Computed values

According to evGW0 from r2SCAN, tantalum borate (I4₁/amd) has a lowest direct quasiparticle bandgap at the evGW₀ level of 5.92 eV.
At the evGW0 from r2SCAN level, pyrochlore Y2Hf2O7 (Fd-3m) shows a lowest direct quasiparticle bandgap at the evGW₀ level of 5.63 eV.